Task: estimate the LAK on r2SCAN geometries result for an O atom (neighbours Ga at 1.84 Å (which has 4 O), Ga at 1.91 Å (3 O), Ga at 1.91 Å (5 O); 2.94 Å from the defect) at an O vacancy (charge +1; the missing O was bonded to 3 Ga; nearest metals Ga at 1.7 Å, Ga at 2.3 Å, Ga at 3.1 Å, Ga at 3.3 Å and Ga at 3.6 Å) in Ga₂O₃ in the amorphous phase (remark: not checked against measurements; a learned potential made the glass; this form is never the stable one in HSE06).
Answer: ¹⁷O isotropic hyperfine coupling constant -62.3 MHz, principal ¹⁷O hyperfine coupling constant of smallest magnitude -52.4 MHz, oxygen-17 principal hyperfine parameter A of intermediate magnitude -52.5 MHz and principal ¹⁷O hyperfine coupling constant of largest magnitude -82.0 MHz

Task: estimate the PBEsol on r2SCAN+rVV10 geometries result for an anatase TiO₂ supercell of 12 formula units with 2 Ti replaced by Gd and 1 O vacancy (minimum-energy configuration among those examined, symmetry P1, at zero applied stress, ideal anatase axes ordered a ≤ b) (remark: not checked against measurements; the anatase cell is partly reconstructed).
Answer: average Born effective charge of O along the a axis -2.79 e, avg. O Born effective charge (BEC, bb component) -2.62 e and mean oxygen Born dynamical charge along c -2.80 e

Q: What does HSE06 on r2SCAN geometries give for an H atom (neighbours In at 1.75 Å (which has 4 O), Zn at 1.76 Å (3 O); nearest O at 2.73 and 2.77 Å; H at 2.00 Å) at an O vacancy holding two H (charge 0; as two H on metals; the missing O was bonded to 1 In, 1 Ga and 1 Zn; nearest metals Ga at 2.0 Å, Zn at 2.2 Å, In at 2.2 Å, Ga at 3.0 Å and Zn at 3.7 Å) in low-density amorphous structure of InGaZnO₄ at 4.75 grams per cubic centimetre (remark: such values missed their lab check, which had only other elements; a learned potential made the glass)?
A: The C_Q(²H) is 0.065 MHz and the electric-field-gradient (EFG) asymmetry η is 0.48.

Q: What does HSE06 give for the oxygen-oxygen pair (Oᵢ–Oᵢ) in bixbyite In₂O₃ (lowest-energy configuration for each charge state) (remark: the pair may not be bound; not checked against measurements)?
A: The (2+/+) defect level above the top of the valence band is 0.69 eV, the pressure coefficient of ε(+2/+1) − EV is 0 meV/GPa and the shift per unit pressure of the (+2/+1) trap depth measured from the conduction band edge, EC − ET is 37 meV/GPa.

Q: What does r2SCAN give for YNi2Ge2 (I4/mmm) (remark: not checked against measurements)?
A: The Y-s fraction of the projected DOS at the Fermi energy is 1 %, the PDOS_Y-d(EF)/ΣPDOS(EF) is 23 %, the Ni-s fraction of the projected DOS at the Fermi energy is 1 %, the PDOS_Ni-p(EF)/ΣPDOS(EF) is 2 %, the PDOS_Ni-d(EF)/ΣPDOS(EF) is 50 % and the Ge-s fraction of the projected DOS at the Fermi energy is 2 %.

Task: estimate the PBE0-D3(BJ)//ωB97X-D3(BJ) result for dissociative electron ionisation of isolated Se(NH₂) (products: Se, NH₂⁺, 2 e⁻) (remark: not checked against measurements).
Answer: thermochemical threshold at 0 K 13.89 eV

Task: estimate the HSE06 ΔSCF on r2SCAN+rVV10 geometries result for a surface Al atom (bonded to 3 O, and to Cl of the adsorbate; 0.2 Å above the adsorbate-free surface's top heavy atom) beside intact adsorbed Cl2 on Al₂O₃(0001) (α phase, clean surface) (adsorbed at an areal density of 0.73/nm²) (remark: its lab check passed, but had no case like this; its calibration, in a metal, may not carry over; at best metastable, as a reacted form is lower).
Answer: EB(Al 2p3/2) (adsorbate-free surface E_vac = 0, calibrated to one experimental line) 78.88 eV

Q: What does HSE06//r2SCAN+rVV10 give for the reaction N(surface) + 3/2 Cl2(g) → 3 Cl(surface) + 1/2 N2(g) on GaN(101̄0), starting from the clean surface, with 1.0 N per nm² each exchanged for 3 Cl (0.99 nm² supercell) (remark: not checked against measurements)?
A: The mean differential reaction energy over the range from zero to this coverage is -6.04 eV.

Task: estimate the rev-vdW-DF2 result for the dissociation of adsorbed CHNH₂ into adsorbed CNH₂ and H on the Al/Rh-terminated RhAl(110) surface (remark: not checked against measurements).
Answer: ΔEr (each adsorbed species calculated separately) -0.22 eV

Q: What does PBE0-D3(BJ) give for gaseous ScCp2Cl?
A: The total dipole moment is 3.43 D, the highest occupied molecular orbital eigenvalue, ε_HOMO is -6.55 eV, the computed E_LUMO − E_HOMO is 4.78 eV, the ZPVE is 446.6 kJ mol⁻¹, the standard-state entropy at 298 K is 444 J/(mol K) and the strongest IR band position (harmonic) is 814 cm⁻¹.

Q: What does LAK on r2SCAN geometries give for an O atom (bonded to 3 In; 3.62 Å from the defect) at interstitial H (charge +1; as a hydroxyl; nearest metals In at 2.5 Å, In at 2.7 Å, Ga at 2.7 Å, In at 2.8 Å and In at 2.9 Å) in In-Ga-Zn oxide (amorphous, 10:1:1 metal atomic ratio) (remark: such values missed their lab check; a learned potential made the glass; includes a lasting rearrangement of the glass)?
A: The ¹⁷O NMR quadrupolar coupling parameter C_Q is 3.26 MHz.

Q: What does r2SCAN+rVV10 give for (001)-oriented polar orthorhombic Hf₀.₅Zr₀.₅O₂ (space group Pca2_1) between short-circuited (110)-oriented tungsten electrodes (single-domain ordered-alloy slab with 6 cation planes, bcc tungsten strained to fit it, atomically abrupt interfaces, polarization measured from the cubic fluorite structure) (remark: not checked against measurements; the film is so thin that its interfaces distort its middle)?
A: The electric field across the film thickness (negative when opposing the polarisation) is 2.0 MV/cm.

Q: What does LDA give for polar orthorhombic (Pca21) HfO2 with Ba on 3.12% of the cation sites and compensating vacancies on 1.56% of the O sites ((111) film at -1% biaxial strain, one quasi-random Hf31BaO63 cell, uniform polarization reversal with the polar and spacer layers swapping roles) (remark: the same calculation in r2SCAN+rVV10 missed its lab check; the saddle didn't fully converge; real films switch at far lower fields)?
A: The intrinsic coercive field from the maximum slope of the switching path, forward is 14.8 MV/cm and the Ec,int from the path's maximum slope, backward direction is 11.1 MV/cm.

Q: What does ωB97M-V/SMD//B3LYP-D4 give for the aqueous cleavage of the Si-H bond of Si(SiH3)3-H (a cluster model of silicon) by HCl (3 further explicit waters, etchant at 1 mol/L, its parts already together, direct path with no adduct) (remark: this method missed its lab check)?
A: The relative electronic energy of the pre-reactive complex (separated reactants set to zero) is -27.8 kJ mol⁻¹, the electronic energy of the transition state relative to the separated reactants (Si-Cl forms, Si-H breaks and H transfer) is 65.7 kJ/mol and the ΔE_elec of the product complex vs. separated reactants is -39.5 kJ mol⁻¹.

Task: estimate the r2SCAN+rVV10 result for a C atom (in C12H15HfO; bonded to 3 H and C; one of 2 alike) of the adsorbed product of the step O-Hf(MeCp)2(OMe)* + H2O → O-Hf(MeCp)2(OH)* + MeOH (earlier: Hf(MeCp)2Me(OMe) binds at O-H and loses Me as CH4) on α-cristobalite SiO₂(101) slab with single (Q3) silanols at a coverage of 4.9 nm⁻² (adsorbed at an areal density of 0.61/nm²) (remark: the product may have lower forms).
Answer: d(C–H) 1.09 angstrom, C–C bond length 1.49 angstrom and height along the surface normal, measured from the adsorbate-free slab's topmost heavy atom 2.6 angstrom

Task: estimate the r2SCAN + Boltzmann transport result for C54 TiSi2(001) with 15.9 O atoms per nm², deposited at random and annealed (mean of 2 samples, 157 Å² surface cell, with a the shortest axis and c the longest) (remark: this method missed its lab check on pure metals; the bare face reconstructs in this cell).
Answer: 1 − p, with p the Fuchs specularity parameter (0 for specular reflection) 0.709, (ρ_film − ρ0)·t/2 for a thick film with two identical surfaces, averaged over current directions 11.65 μΩ cm nm, resistivity size-effect coefficient per surface, Δρ × t, thick-film limit, transport along [100] 13.10 μΩ cm nm and resistivity size-effect coefficient per surface, Δρ × t, thick-film limit, transport along [010] 10.19 μΩ cm nm

Q: What does r2SCAN+rVV10 give for the reaction [C4H10O3P]* + Ru(tmm)(CO)3 → [C4H10O3P]Ru(tmm)(CO)2* + CO (Ru(tmm)(CO)3 = tricarbonyl(trimethylenemethane)ruthenium) at a full inhibitor layer of butylphosphonic acid (bound by BuPO3H2 + H* → PC4H10O3* + H2; 5.1 per nm²), less one molecule per cell, on Si(100)-(2×1):H with one H per dimer atom (surface cell area 1.18 nm²) (remark: not checked against measurements)?
A: The ΔE, separated reactants → adsorbed products is 1.74 eV and the reaction energy including product desorption, relative to the separated reactants is 1.42 eV.

Q: What does r2SCAN-D4//ωB97X-D3(BJ) give for the gas-phase dissociative electron attachment e⁻ + CuClBr → CuCl⁻ + Br (remark: not checked against measurements; the double hybrid and the other functionals disagree)?
A: The thermochemical threshold at 0 K is 1.22 eV.

Q: What does optB88-vdW//rev-vdW-DF2 give for the reaction Ru(Cp)* → Ru* + (Cp)* on Ru/Si-terminated CsCl-type RuSi(110) (remark: this method puts whole depositions too far uphill)?
A: The ΔEr (each adsorbed species calculated separately) is 1.63 eV.

Q: What does r2SCAN give for tetragonal TiAl (No. 123) (indices refer to the four-atom unit cell) (remark: not checked against measurements)?
A: The area-normalised bulk conductance in the ballistic limit ([100] direction, 300 K) is 0.853 ×10¹⁵ S/m².

Task: estimate the r2SCAN result for an In atom (with a share of the trapped electrons; neighbours O at 2.16, 2.16, 2.24 and 2.48 Å; nearest metal In at 2.73 Å; 2.77 Å from the defect) at interstitial H (charge -1; as a hydroxyl; nearest metals In at 2.7 Å, In at 2.8 Å, In at 2.9 Å, Ga at 2.9 Å and Ga at 2.9 Å) in In-Ga-Zn oxide (amorphous, 2:1:1 metal atomic ratio) (remark: not checked against measurements; a learned potential made the glass; metals trap two of the electrons, and in HSE06 such forms are almost never as stable as charge +1; includes a lasting rearrangement of the glass; without the cell's charged background, about 0.2 eV higher per unit of positive charge; with the core hole its sign may differ).
Answer: initial-state In 1s binding energy relative to the average for indium in the defect-free film 0.52 eV and ΔEB(In 1s, initial state) with respect to the same site in the defect-free cell 0.42 eV

Task: estimate the scalar-relativistic r2SCAN result for the lithium–bromine neutral-atom pair in isolation (for the lowest state found, signed by the polarity of the bromine end).
Answer: μ at 0.1 Å separation 0.21 D, μ at 0.125 Å separation 2.32 D, μ at 0.15 Å separation 2.83 D, μ at 0.2 Å separation 3.72 D, μ at 0.25 Å separation 4.20 D and μ at 0.3 Å separation 4.50 D

Q: What does rev-vdW-DF2 give for a stack of MoSe2, MoSe2 and WSe2 (bottom to top) in AbA BcB CbC stacking (site order bottom to top, uppercase = anion, coherently strained layers) (remark: not checked against measurements)?
A: The van der Waals gap between the facing atomic planes of layers 1 and 2 from the bottom is 3.155 angstrom and the van der Waals gap between the facing atomic planes of layers 2 and 3 from the bottom is 3.169 angstrom.

Q: What does PW6B95-D3(BJ)//ωB97X-D3(BJ) give for the gas-phase oxidative addition IrCp(CO) + SiH2Cl2 → Ir(SiH2Cl)CpCl(CO) (remark: the same calculation in ωB97M-V missed its lab check on transition metals' reaction enthalpies; strong spin-orbit coupling is left out)?
A: The ΔHr(T = 298 K) is -212.6 kJ mol⁻¹.

Task: estimate the r2SCAN result for hexagonal TaN (No. 187) (WC prototype, [21̄1̄0] compression, all other stresses zero).
Answer: E_strain at 12% compressive strain 408.6 meV/atom, E_strain at 14% compressive strain 586.3 meV/atom, E_strain at 16% compressive strain 806.5 meV/atom, E_strain at 18% compressive strain 1074.8 meV/atom and E_strain at 20% compressive strain 1397.1 meV/atom

Q: What does rev-vdW-DF2//r2SCAN+rVV10 give for the reaction LiCl* → Li vacancy + LiCl(g) at a top Li atom (originally bonded to 5 F) on LiF(100) surface (1.18 nm² supercell) (remark: not checked against measurements)?
A: The E_des of the etch product is 3.15 eV.

Task: estimate the ωB97M-V//PBE0-D3(BJ) result for gaseous CdI.
Answer: ground-spin-state multiplicity 2

Q: What does HSE06 (relaxed in HSE06) give for hydrogen interstitial (H_i) in a-In-Ga-Zn-O with In:Ga:Zn = 3:1:2 (168-atom cell, configuration 1) (remark: a learned potential made the glass; the activation energy is too high, to judge by measurements)?
A: The long-range migration barrier from the lowest-energy site, charge state +1 is 1.08 eV.

Task: estimate the r2SCAN ΔSCF on r2SCAN+rVV10 geometries result for an F atom (in F3S; bonded to S; one of 3 alike) of reacted SF6 (split into F3S (on Ru) and 3 × F (on Ru)) on clean Ru(0001) (adsorbed at an areal density of 0.99/nm²) (remark: not checked against measurements; other products may be lower).
Answer: F 1s binding energy shift relative to F bonded to S in gas-phase SF₆ (work function of the adsorbate-free surface added) -3.74 eV, F 1s binding-energy shift excluding final-state relaxation, relative to F bound to S in gaseous SF₆ and aligned to the vacuum level by adding the adsorbate-free work function -0.09 eV and final-state relaxation contribution to the F 1s chemical shift from fluorine bonded to sulfur in the free SF₆ molecule, vacuum-referenced by adding the adsorbate-free surface's work function -3.65 eV

Task: estimate the r2SCAN+rVV10 on rev-vdW-DF2 geometries result for an ordered monolayer of the phosphonic acid C4H11O3P (R-PO(OH)2 → RPO3H* + H*, R = butyl, H* on a surface anion) on bare wurtzite ZnO(10-10) (Γ = 2.98 molecules nm⁻², 1/cell) (remark: not checked against measurements).
Answer: grafting energy per molecule from the vapour onto the ungrafted surface (favourable when negative) -3.81 eV

Q: What does HSE06 give for O interstitial in an electrode/dielectric/electrode stack of (001)-oriented monoclinic HfO₂ between TaC(001) (2.6 Å from the outermost atomic plane of the electrode at interface 1, 7.5×10¹³ cm⁻²) (remark: one site in one model; the defect moves or rebonds away from this site; includes a wider rearrangement of the stack; not checked against measurements)?
A: The ΔEf at the gate-electrode Fermi level, O₂ molecules as reference is -3.62 eV.

Task: estimate the B2GP-PLYP-D3(BJ)//ωB97X-D3(BJ) result for the gas-phase dissociative ionization e⁻ + AlHEt → AlH⁺ + C2H5 + 2 e⁻ (remark: not checked against measurements).
Answer: thermochemical threshold at 0 K 9.82 eV